gas-phase dissociation VEtCl3 → VEtCl2 + Cl
functional: PBE0-D3(BJ)//ωB97X-D3(BJ)
remark: not checked against measurements
ΔE_diss(0 K): 3.33 eV

NbAs (niobium arsenide) (I4_1md, tetragonal), freestanding 1.77 nm (001) film, 12 atomic layers, unlike faces with the top one Nb-terminated, with 8.3 H atoms/nm² adsorbed in an ordered layer on the top face, 300 K, current along the less conductive in-plane <100> axis, by projection on atomic spheres
functional: r²SCAN
remark: magnetic here, unlike the bulk, perhaps spuriously; functionals differ widely on its moments
fraction of the ballistic conductance carried by layer 6 from the top (As): 2.0 %
fraction of the ballistic conductance carried by layer 7 from the top (Nb): 12.5 %
fraction of the ballistic conductance carried by layer 8 from the top (As): 1.5 %
fraction of the ballistic conductance carried by layer 9 from the top (Nb): 10.0 %
fraction of the ballistic conductance carried by layer 10 from the top (As): 2.4 %
fraction of the ballistic conductance carried by layer 11 from the top (Nb): 13.2 %

diamond cubic silicon, Sc at an interstitial site (Sc_i), charge +1, spin 1, about C3v symmetry, nucleus: Si with 4 Si at 2.32 to 2.49 Å and 1 Sc at 2.51 Å, 2.51 Å from the atom with the most spin, mean of 3 alike
functional: HSE06
remark: the ground state is unsure
Voronoi atomic spin population ρ: 0.044 electrons
PAW-sphere s spin population of the atom: 0.005 electrons
local p-channel spin population (PAW-sphere projection): -0.004 electrons
d contribution to the site's PAW-sphere spin magnetisation: 0.009 electrons

Al2O3 in the amorphous state, reaction Al-O + CH3OH → Al-OCH3 + H-O of one molecule with one Al-O bond, at one 1.81 Å bond picked as typical, with the attacked Al bonded to 4 O, and the leaving O to 4 Al at angles of 105°, 106° and 109° to the bond
functional: PBE0-D3(BJ) on r2SCAN+rVV10 geometries
remark: a learned potential made the glass
theoretical HOMO–LUMO gap at Γ of the initial molecule-free cell: 6.23 eV
theoretical supercell band gap at Γ with the unreacted molecule nearby: 6.19 eV
theoretical zone-center band gap of the reacted supercell: 6.01 eV

the gas-phase dissociative electron attachment e⁻ + ZrHF2 → ZrHF⁻ + F
functional: CCSD(T)//ωB97X-D3(BJ)
remark: not checked against measurements; spin-contaminated
0 K thermochemical threshold energy: 6.03 eV

amorphous In-Ga-Zn oxide (In:Ga:Zn = 4:2:3), O atom (bonded to 2 In and 2 Zn; 3.52 Å from the defect) at an O vacancy (charge 0; the missing O was bonded to 3 In and 1 Zn; nearest metals In at 1.8 Å, Zn at 1.8 Å, In at 2.5 Å, In at 3.1 Å and Zn at 3.6 Å)
functional: LAK on r2SCAN geometries
remark: such values missed their lab check; a learned potential made the glass
¹⁷O quadrupolar coupling constant C_Q: 2.94 MHz

t-phase Hf0.75Zr0.25O2 (P42/nmc) with 3.12% Ba (cation-site basis) and 1.56% compensating O vacancies (O-site basis), stress-free, one quasi-random Hf23Zr8BaO63 cell
functional: r2SCAN+rVV10
remark: the tetragonal cell is distorted, and is tetragonal only on average
crystal volume per cation-sublattice site: 33.44 Å^3

activated complex in the gas-phase reaction between Al(CH3)3 and cyclic CH2SiH2CH2SiH2 yielding Al(CH2SiH2CH2SiH2CH3)(CH3)2, singlet path; second reactant: a molecular model of a carbosilane ring of two Si; surface modeled: a low-k organosilicate
functional: ωB97X-D3(BJ)
imaginary-mode wavenumber (magnitude): 317 cm-1
Al–Si bond length (additional bond between the reactants): 2.55 Å
MBO of the extra Al–Si bond between the two reactants: 0.29
Hirshfeld charge of the first reactant fragment: 0.01 e

Ru(0001) slab with an ordered (2×2) overlayer of O adatoms in threefold hcp positions (¼ monolayer), F atom (bonded to H, and to Ru of the surface; donating an H bond to O) of intact adsorbed HF, coverage 0.99 per nm²
functional: RPBE ΔSCF on r2SCAN+rVV10 geometries
remark: not checked against measurements
F 1s XPS chemical shift referenced to F bonded to H in the free HF molecule after addition of the adsorbate-free surface's work function: -2.93 eV

gas-phase dissociation Rh(MeCp)(CO)2⁻ → Rh(CO)2⁻ + MeCp
functional: ωB97M-V//ωB97X-D3(BJ)
remark: not checked against measurements
dissociation energy D_0: 2.31 eV

the first transition state in the aqueous cleavage of the Ge-Si bond of GeH2(SiH3)-SiH3 (a cluster model of SiGe) by HF with H3O⁺, 3 further explicit waters, etchant at 1 mol/L, its parts already together, direct path with no adduct; at this point: Ge-F forms, Ge-Si breaks and H transfer
functional: ωB97M-V/SMD//B3LYP-D4
Ge-Si WBO (bond to leaving group): 0.22
central Ge atomic charge (IAO): 0.62 e
net atomic charge of the leaving Si from IAO population analysis: -0.19 e
Wiberg bond index (WBI) for the incipient Ge–F bond: 0.46

AlN (aluminum nitride) (P6_3mc, hexagonal), ordered alloy with Mn substituting for 1 of 8 Al atoms, wurtzite structure, neutral Al7MnN8 cell of symmetry P3m1, in shear on (10-10) along [-12-10], other stresses relaxed
functional: r²SCAN
relative volume change at 21% shear strain: -2.6 %
relative volume change at 21.9% shear strain: -3.0 %
relative volume change at 22.8% shear strain: -3.3 %
relative volume change at 24.5% shear strain: -4.2 %

amorphous In-Ga-Zn-O (In:Ga:Zn = 1:3:6), Zn atom (bonded to 4 O; 3.07 Å from the defect) at interstitial H (charge +1; as a hydroxyl; nearest metals Zn at 2.4 Å, Zn at 2.5 Å, Zn at 2.7 Å, Ga at 2.9 Å and In at 2.9 Å)
functional: r²SCAN
remark: not checked against measurements; a learned potential made the glass; without the cell's charged background, about 0.2 eV higher per unit of positive charge; with the core hole its sign may differ
initial-state ΔBE(Zn 1s) vs. the Zn mean in the defect-free film: 0.10 eV
initial-state ΔBE(Zn 1s) vs. the same atom without the defect: 0.04 eV

scandium at the Σ5 [001](210) symmetrical tilt grain boundary in fcc iridium, substituting for Ir, 6.05 solute atoms per nm²
functional: PBEsol + spin-orbit coupling + Landauer transport
remark: the same calculation in r2SCAN missed its lab check on pure metals' clean boundaries; may not be converged
excess specific resistance relative to the clean boundary: 0.46 fΩ m²
specific resistance (resistance × area): 0.956 fΩ m²
1 − T̄ (T̄ = mean electron transmission probability): 65.2 %
area-normalized Landauer conductance: 0.6815 ×10¹⁵ S/m²

low-density amorphous InGaZnO4 (5.53 g/cm³), In atom (with a share of the trapped electrons; neighbours O at 2.14, 2.21, 2.30 and 2.42 Å; nearest metal Zn at 2.61 Å; 4.13 Å from the defect) at an O vacancy holding one H (charge -1; as H on metal; the missing O was bonded to 1 Ga and 2 Zn; nearest metals Ga at 1.6 Å, Zn at 2.4 Å, Zn at 2.8 Å, Zn at 3.3 Å and Ga at 3.3 Å)
functional: r²SCAN
remark: such values missed their lab check, which had only other elements; a learned potential made the glass; metals trap two of the electrons, and in HSE06 such forms are almost never as stable as charge +1
¹¹⁵In NMR quadrupolar coupling parameter C_Q: -241 MHz
EFG asymmetry parameter η: 0.07

free-standing HfO2 slab (parent phase: polar orthorhombic Pca21, orientation: (011), cation layers: 8), polar axis c, with 2 H2O taken up on each face and 1 × (H⁺ taken off on the positive face and H⁺ added on the negative face) per 37 Å² cell
functional: r2SCAN+rVV10
remark: not checked against measurements
average metal–oxygen bond distance for O bonded to 3 cations at the negatively poled surface: 2.08 Å
Bader charge averaged over O atoms bound to 3 cations on the face with negative polarization charge: -1.29 e
average bond length of OH coordinated to 1 cation on the negatively polarized surface: 2.07 Å
average net Bader charge of 1-fold cation-coordinated OH at the negative polar surface: -0.69 e
d_avg(OH–cation) for 2-fold coordination at the negative polar surface: 2.23 Å
avg. Bader partial charge of OH (bound to 2 cations, negative polar surface): -0.72 e

gas-phase dissociation ZnMe(CH2tBu) → Zn(CH2tBu) + CH3
functional: B2GP-PLYP-D3(BJ)//ωB97X-D3(BJ)
remark: not checked against measurements
ΔE_diss(0 K): 3.03 eV

amorphous In-Ga-Zn-O (In:Ga:Zn = 1:1:2), O atom (bonded to 4 In; 3.65 Å from the defect) at an O vacancy (charge 0; the missing O was bonded to 2 In and 2 Zn; nearest metals Zn at 1.7 Å, In at 1.7 Å, In at 2.3 Å, Zn at 3.0 Å and Ga at 3.5 Å)
functional: HSE06 on r2SCAN geometries
remark: such values missed their lab check; a learned potential made the glass; the structure isn't a minimum in HSE06
¹⁷O quadrupolar coupling constant C_Q: -2.62 MHz

Mo(110) with one threefold-site O atom per two top-layer Mo atoms (2×1 periodicity), surface Mo atom (bonded to O and 10 Mo, and to O of the adsorbate; 1.1 Å below the adsorbate-free surface's top heavy atom) beside intact adsorbed tBuCOOH, coverage 0.89 per nm²
functional: RPBE ΔSCF on r2SCAN+rVV10 geometries
remark: its lab check passed, but had no case like this
Mo 3d5/2 BE (vs. EF, one-point calibration to experiment): 228.15 eV
binding energy offset of the molybdenum 3d5/2 photoemission peak from the substrate's own peak: 0.25 eV

a-MoO3 with 4.1 OH/nm² (Mo native oxide model), reaction O-H* + MoO2Cl2 → O-MoOCl2(OH)*, 1.46 nm² cell
functional: HSE06-D3(BJ)//r2SCAN+rVV10
remark: r2SCAN+rVV10 missed its lab check on barriers; an approximate top, which may be no true saddle; one patch of a glass that a learned potential made
energy barrier with respect to the adsorbed state: 0.69 eV
ΔETS (vs. separated reactants): -0.13 eV

vacant O site near the boundary between non-crystalline Al2O3 and non-crystalline InGa3Zn2O8, 0.3 Å into the amorphous InGa3Zn2O8 from interface 1, total charge 0, reaction: the O vacancy + H2 → 2 H on its cations
functional: HISS
remark: one path at one site in one model; the products have a lower arrangement; not checked against measurements
EFS relative to neutral site + H2(g): 0.99 eV

gaseous Si(NMe2)3(OEt), name: tris(dimethylamino)(ethoxy)silane
functional: binary-encounter-Bethe (BEB) theory on Hartree-Fock orbitals with an ωB97M-V threshold
remark: not checked against measurements
total electron-impact ionization cross section at 8 eV: 0.0227 Å²
total electron-impact ionization cross section at 10 eV: 0.479 Å²
total electron-impact ionization cross section at 12 eV: 1.34 Å²
total electron-impact ionization cross section at 15 eV: 3.51 Å²
total electron-impact ionization cross section at 20 eV: 10.0 Å²
total electron-impact ionization cross section at 30 eV: 20.5 Å²

PH* on mixed Ru/Si-terminated RuSi(110) (CsCl structure)
functional: r2SCAN+rVV10//rev-vdW-DF2
remark: the same calculation in rev-vdW-DF2 missed its lab check
formation energy w.r.t. PH3(g) + H2(g): -0.95 eV

acetylacetone (enol) adsorbed on fluorinated bixbyite In2O3(111), with 3.4 bridging F per nm², coverage 0.56 per nm², reacted: split into C5H7O2 (on In) and H (on O), 1 O-H bond opened
functional: ωB97M-V//r2SCAN+rVV10
remark: not checked against measurements; other products may be lower
reactive adsorption energy E_ads vs. gas-phase adsorbate (more negative = stronger binding): -2.00 eV